First-principles data

When the reaction In(CH3)3(g) + H* → In(CH3)2* + CH4(g) (exchange with a surface group; the molecule's C atom bonds to the surface group's H atom, and the rest of the molecule stays on the surface) at a surface N atom on H-passivated InN(0001̄) (3/4 ML H, 1.30 nm² supercell) is calculated with rev-vdW-DF2//r2SCAN+rVV10 (remark: not checked against measurements; includes a rearrangement after desorption), the product desorption energy is -0.23 eV. We ran rev-vdW-DF2//r2SCAN+rVV10 on the etch step (*O)SiF3 + SF4(g) → *OSF3 + SiF4(g) (SF4 breaking the last Si-O back bond; once the site has reacted with 1 HF) on (0001)-oriented α-quartz (SiO₂) with 9.7 × 10¹⁴ geminal surface hydroxyls per cm² (supercell cross-section 1.44 nm²) (remark: not checked against measurements; a better way to the gas may need less) and found that its desorption energy of the gas-phase product is 0.09 eV. We ran HSE06-D3(BJ)//r2SCAN+rVV10 on the etch step (*Ge)2(*SiH)Ge• + SF4(g) → (*Ge)2(*SiH)GeF + SF3(g) (the dangling bond taking F from SF4) on H-terminated Si₀.₅Ge₀.₅(100)-(2×1) with one H per dimer atom (supercell cross-section 1.22 nm²) (remark: not checked against measurements; a structure isn't fully relaxed; its electronic state is in doubt; one random arrangement of the alloy) and found that its desorption energy of the gas-phase product is 0.18 eV. When the etch step (*N)2(*NH)Si(OH) + H2O(g) + H2O(g) → (*N)(*NH)Si(OH)2 + *NH + H2O(g) (H2O breaking the Si-N back bond (to *N), with a second H2O as the proton's relay) on β-Si₃N₄(0001) slab capped with 6.0 OH/nm² and 6.0 NH/nm² (supercell cross-section 1.50 nm²) is calculated with HSE06-D3(BJ)//r2SCAN+rVV10 with a CCSD(T) cluster correction (remark: not checked against measurements; a better way to the gas may need less; the surface is metastable, as it has a lower form), the desorption energy of the gas-phase product is 0.39 eV. We ran r2SCAN+rVV10 on the etch step *Ru + *Cl → RuCl(g) (the Ru is an adatom, and takes Cl from the terrace) on RuAl(110) with 1.0 Cl per square nanometre adsorbed on its terrace (1.00 nm^2 surface supercell) (remark: not checked against measurements; its electronic state is in doubt; r2SCAN+rVV10's magnetism here may be an artefact; the open-shell product is less sure) and found that its E_des of the gaseous product is 5.40 eV. When the etch step (*Ge)(*GeH)GeF2 + HF(g) + H2O(g) → (*GeH)GeF3 + *GeH + H2O(g) (HF breaking the Ge-Ge back bond, with H2O as the proton's relay; once the site has reacted with 1 HF) on Ge(110), with one H on each top Ge atom (1.36 nm² cell) is calculated with HSE06-D3(BJ)//r2SCAN+rVV10 with a ωB97M-V cluster correction (remark: not checked against measurements; a better way to the gas may need less; other bonds change too), the desorption energy of the gas-phase product is 0.34 eV. We ran rev-vdW-DF2//r2SCAN+rVV10 on the reaction O-Zr(NEt2)3* + H2O → O-Zr(NEt2)2(OH)* + HNEt2 (co-reactant's ligand exchange; following O-H* + Zr(NEt2)4 → O-Zr(NEt2)3* + HNEt2; the grafted Zr is bonded to two O of the surface) on hydroxylated monoclinic ZrO₂(1̄11) surface bearing 4.5 bridging OH per nm² (slab area 1.33 nm² per cell) (remark: not checked against measurements; includes a rearrangement after desorption; other bonds change too) and found that its gaseous product desorption energy is -0.15 eV. We ran RPBE//r2SCAN+rVV10 on the etch step *OH + *OH → *O + H2O(g) (H2O forming from OH and a neighbouring OH; once the site has reacted with 2 HCl) on clean hexagonal La₂O₃(0001) (supercell cross-section 1.20 nm²) (remark: not checked against measurements; other bonds change too) and found that its desorption energy of the gas-phase product is 0.31 eV. We ran r2SCAN+rVV10 on the reaction O-H* + AlMe3 → O-AlMe2* + CH4 (first ligand exchange) on Si(111), with one OH on each top Si atom (slab area 1.15 nm² per cell) (remark: not checked against measurements; includes a rearrangement after desorption) and found that its gaseous product desorption energy is -0.23 eV. When the etch step *NbF3 + *F → NbF4(g) (the Nb is an adatom, and takes F from the terrace) on Nb(110) with 0.8×10¹⁴ F/cm² on its terrace (1.23 nm^2 surface supercell) is calculated with RPBE//r2SCAN+rVV10 (remark: not checked against measurements; the open-shell product is less sure), the E_des of the gaseous product is 2.12 eV.